First-principles data

* Lu3NbO7 in P-1, No. 2: r²SCAN+SOC valence-band spin-splitting energy 0.00 meV, valence-band spin-splitting coefficient α 0.00 eV Å, conduction-band spin splitting 0.00 meV, k-linear conduction-band spin-splitting coefficient 0.00 eV Å
* HgTc2O8 in P-3m1: r²SCAN+SOC valence-band spin-splitting energy 0.00 meV, valence-band spin-splitting coefficient α 0.00 eV Å, conduction-band spin splitting 0.00 meV, k-linear conduction-band spin-splitting coefficient 0.00 eV Å
* BiGa2AlSe6 in C2/c, No. 15: r²SCAN+SOC valence-band spin-splitting energy 0.00 meV, valence-band spin-splitting coefficient α 0.00 eV Å, conduction-band spin splitting 0.00 meV, k-linear conduction-band spin-splitting coefficient 0.00 eV Å
* La2(HPO3)3·H2O in C2/c, No. 15: r²SCAN+SOC valence-band spin-splitting energy 0.00 meV, valence-band spin-splitting coefficient α 0.00 eV Å, conduction-band spin splitting 0.00 meV, k-linear conduction-band spin-splitting coefficient 0.00 eV Å
* C7H5AgN2 in P21/c, No. 14: r²SCAN+SOC valence-band spin-splitting energy 0.00 meV, valence-band spin-splitting coefficient α 0.00 eV Å, conduction-band spin splitting 0.00 meV, k-linear conduction-band spin-splitting coefficient 0.00 eV Å
* SrCu2SiS4 in I-42m: r²SCAN+SOC valence-band spin-splitting energy 0.00 meV, conduction-band spin splitting 0.00 meV
* BiGa2AlO6 in C2/c: r²SCAN+SOC valence-band spin-splitting energy 0.00 meV, valence-band spin-splitting coefficient α 0.00 eV Å, conduction-band spin splitting 0.00 meV, k-linear conduction-band spin-splitting coefficient 0.00 eV Å
* C7H7N3O2 in Pc, No. 7: r²SCAN+SOC valence-band spin-splitting energy 0.00 meV, conduction-band spin splitting 0.00 meV
* C24H22Cl2N4O6 in P-1, No. 2: r²SCAN+SOC valence-band spin-splitting energy 0.00 meV, valence-band spin-splitting coefficient α 0.00 eV Å, conduction-band spin splitting 0.00 meV, k-linear conduction-band spin-splitting coefficient 0.00 eV Å
* BaLaCuS3 in Cmcm, No. 63: r²SCAN+SOC valence-band spin-splitting energy 0.00 meV, valence-band spin-splitting coefficient α 0.00 eV Å, conduction-band spin splitting 0.00 meV, k-linear conduction-band spin-splitting coefficient 0.00 eV Å
* BaAg2SiSe2S2 in Fmm2, No. 42: r²SCAN+SOC valence-band spin-splitting energy 0.00 meV, valence-band spin-splitting coefficient α 0.09 eV Å, conduction-band spin splitting 0.00 meV, k-linear conduction-band spin-splitting coefficient 0.05 eV Å
* RbAuF6 in R-3m: r²SCAN+SOC valence-band spin-splitting energy 0.00 meV, valence-band spin-splitting coefficient α 0.00 eV Å, conduction-band spin splitting 0.00 meV, k-linear conduction-band spin-splitting coefficient 0.00 eV Å
* Ba4OBr6 in P63mc: r²SCAN+SOC valence-band spin-splitting energy 0.00 meV, conduction-band spin splitting 0.00 meV
* 2-manganese tetraphosphide: r²SCAN+SOC valence-band spin-splitting energy 0.00 meV, valence-band spin-splitting coefficient α 0.00 eV Å, conduction-band spin splitting 0.00 meV, k-linear conduction-band spin-splitting coefficient 0.00 eV Å
* LiScCl4 in P2/m, No. 10: r²SCAN+SOC valence-band spin-splitting energy 0.00 meV, valence-band spin-splitting coefficient α 0.00 eV Å, conduction-band spin splitting 0.00 meV, k-linear conduction-band spin-splitting coefficient 0.00 eV Å
* K2InAsCl6 in R3, No. 146: r²SCAN+SOC valence-band spin-splitting energy 0.00 meV, conduction-band split-off energy 0.28 eV, conduction-band spin splitting 0.00 meV, k-linear conduction-band spin-splitting coefficient 0.21 eV Å